formula; space group; case; functional; V/N [Å3/atom]
Cu₂CrS₄ (copper chromium sulfide); P4̄2m; -; r²SCAN+rVV10; 20
Ti₂W intermetallic; I4/mmm; +1.5% biaxial strain in the (001) plane; HSE06; 17
SnPb₂Si (tin lead silicide); R3m; -; PET-OMat-S (machine-learned potential); 35
La₄CuIn₃ intermetallic; Pmm2; +1% uniaxial strain along [010]; vdW-DF3-opt1; 30